First-principles data

With r²SCAN molecular dynamics, we obtain for the recoil ejection of SiO3 from the surface of (10-10) facet of β-Si3N4, bare before replacement of 2 N by 3 O at 3.0 nm⁻² (outward-normal kick to the whole SiO3 group incl. shared ligands, 1 Si-N and 3 O-Si bonds to the surface, Si 1.04 Å below the highest atom, 1.32 nm² cell, 0 K, one trajectory, 27.13 eV recoil) a SiO3 restoring force (t = 6.58 fs) of 11.51 eV/Å, a SiO3 restoring force (t = 13.52 fs) of 11.03 eV/Å, a SiO3 restoring force (t = 22.25 fs) of 7.33 eV/Å, a SiO3 restoring force (t = 31.61 fs) of 4.53 eV/Å, a SiO3 restoring force (t = 42.15 fs) of 2.31 eV/Å and a SiO3 restoring force (t = 52.75 fs) of 2.36 eV/Å.